First-principles data

amorphous InGaZnO<sub>4</sub> surface with OH at an areal density of 6.9 nm⁻², C atom (in C2H5; bonded to 3 H and C) of reacted AlEt3 (split into C4H10Al (on O) and C2H5 (on Ga)), coverage 0.86 per nm² by r²SCAN ΔSCF on r²SCAN+rVV10 geometries (remark: its lab check passed, but had no case like this; one small patch, and a learned potential made the glass; the surface is metastable, as it has a lower form; other products may be lower) -> C 1s binding energy (referenced to the vacuum level of the adsorbate-free surface, calibrated to one measured line) 289.68 eV
amorphous SiO2 with 4.1 OH per nm², C atom (in a molecule with no bond to the surface; bonded to 3 H and O; one of 3 alike) of intact adsorbed Si(nPr)(OMe)3, coverage 0.69 per nm² by PBEsol ΔSCF on r²SCAN+rVV10 geometries (remark: its lab check passed, but had no case like this; one small patch, and a learned potential made the glass; the surface is metastable, as it has a lower form) -> C 1s binding energy (referenced to the vacuum level of the adsorbate-free surface, calibrated to one measured line) 292.03 eV
bare Rh(111) slab, C atom (in C4MoO4; bonded to O and Mo, and to 3 Rh of the surface) of reacted Mo(CO)6 (split into C4MoO4 (on Rh) and 2 × CO (on Rh)), coverage 1.01 per nm² by PBEsol ΔSCF on r²SCAN+rVV10 geometries (remark: its lab check passed, but had no case like this; other products may be lower) -> C 1s BE (vs. E<sub>F</sub>, one-point calibration to experiment) 285.46 eV
α-Al<sub>2</sub>O<sub>3</sub> (0001) (hydroxylated, bridging OH: 15.3 nm⁻²), C atom (bonded to 2 O and C) of intact adsorbed CF3COOH, coverage 0.73 per nm² by HSE06 ΔSCF on r²SCAN+rVV10 geometries (remark: its lab check passed, but had no case like this; partly dissociated, with a bond stretched by over 18%; less sure, as electrons probably drifted into a level that the hole pulls down) -> C 1s binding energy (referenced to the vacuum level of the adsorbate-free surface, calibrated to one measured line) 293.85 eV